Sc-decorated Σ5 (310)[001] symmetric tilt grain boundary in bcc Mo, solute in place of Mo, solute density per area 6.37 nm⁻² / PBEsol + Landauer transport (remark: the same calculation in r2SCAN missed its lab check on pure metals' clean boundaries; may not be converged) / increase in resistance-area product over the clean boundary 0.924 fΩ m² / resistance–area product (RA) 1.56 fΩ m² / mean electron reflectance 66.4 % / Landauer conductance divided by cross-sectional area 0.4252 ×10¹⁵ S/m²
Ta solutes at the coherent Σ3 (112) twin, tilt axis [1-10], in bcc W, solute in place of W, solute density per area 2.71 nm⁻² / PBEsol + spin-orbit coupling + Landauer transport (remark: the same calculation in r2SCAN missed its lab check on pure metals' clean boundaries; the solute hardly binds there; the solute's site lies off the boundary plane; may not be converged) / increase in resistance-area product over the clean boundary 0.090 fΩ m² / resistance–area product (RA) 1.28 fΩ m² / mean electron reflectance 50.1 % / Landauer conductance divided by cross-sectional area 0.3902 ×10¹⁵ S/m²